First-principles data

Compound  Theory  Remark  ΔE_seg (reference: most stable solute site in bulk Ru, negative = segregation favored) [eV]
Cu diffusion along the Σ13 (31-40)[0001] symmetric tilt grain boundary in hcp Ru  PBEsol  the same calculation in r2SCAN missed its lab check  -0.78